* La₃N₂Br in No. 194: r2SCAN width of hyperbolic range 0.32 eV, mean interband ε2 from 800 to 2500 nm 16
* La₅RuGa₂ in No. 55: r2SCAN width of hyperbolic range 0.00 eV, mean interband ε2 from 800 to 2500 nm 42
* Sr₇Pd₂Ag₂ in No. 44: r2SCAN width of hyperbolic range 0.00 eV, mean interband ε2 from 800 to 2500 nm 31
* SrCaPt₂Ga₂ in No. 164: r2SCAN width of hyperbolic range 0.58 eV, mean interband ε2 from 800 to 2500 nm 18
* Pd3InP in P1: r2SCAN width of hyperbolic range 0.00 eV, mean interband ε2 from 800 to 2500 nm 41
* Th₂SbN₂ in No. 139: r2SCAN width of hyperbolic range 1.19 eV, mean interband ε2 from 800 to 2500 nm 1.1
* SrCu₂Zn₅ in No. 71: r2SCAN width of hyperbolic range 0.00 eV, mean interband ε2 from 800 to 2500 nm 52
* SrCaPd₂ in No. 38: r2SCAN width of hyperbolic range 0.00 eV, mean interband ε2 from 800 to 2500 nm 29
* SrMgRh in I4/mmm: r2SCAN width of hyperbolic range 0.00 eV, mean interband ε2 from 800 to 2500 nm 32
* Cu₅AgZn₆ in No. 65: r2SCAN width of hyperbolic range 0.00 eV, mean interband ε2 from 800 to 2500 nm 4.4
* Ba2PdAu3Ge4 in P-4m2: r2SCAN width of hyperbolic range 0.00 eV, mean interband ε2 from 800 to 2500 nm 29
* YIrGa₄ in No. 63: r2SCAN width of hyperbolic range 0.00 eV, mean interband ε2 from 800 to 2500 nm 39
* SrMg2Cu2Ge2 in R-3m: r2SCAN width of hyperbolic range 0.11 eV, mean interband ε2 from 800 to 2500 nm 5.0
* BiIr4S8 in C2/m: r2SCAN width of hyperbolic range 0.33 eV, mean interband ε2 from 800 to 2500 nm 2.3
* HoRhIn₅ in No. 123: r2SCAN width of hyperbolic range 0.00 eV, mean interband ε2 from 800 to 2500 nm 29
* La2Ag3In4Al in P-4m2: r2SCAN width of hyperbolic range 0.00 eV, mean interband ε2 from 800 to 2500 nm 29